Computed values

Calculations on a Zn atom (neighbours O at 1.86, 1.87, 2.13 and 2.16 Å; nearest metal In at 2.87 Å; 2.88 Å from the defect) at an O vacancy holding two H (charge +1; as two H on metals; the missing O was bonded to 1 Ga and 2 Zn; nearest metals Zn at 1.7 Å, Zn at 2.6 Å, Ga at 3.5 Å, Zn at 3.5 Å and Zn at 3.5 Å) in non-crystalline InGaZnO4 with DFT-r2SCAN (remark: a learned potential made the glass; the isotropic part lacks core polarization; this form is never the stable one in HSE06) yield a ⁶⁷Zn isotropic hyperfine parameter A_iso of -4.4 MHz, a ⁶⁷Zn hyperfine coupling A_xx (smallest-magnitude principal value) of -3.7 MHz, an intermediate-magnitude principal value of the ⁶⁷Zn hyperfine tensor of -4.2 MHz and a ⁶⁷Zn hyperfine principal value (largest in magnitude) of -5.5 MHz.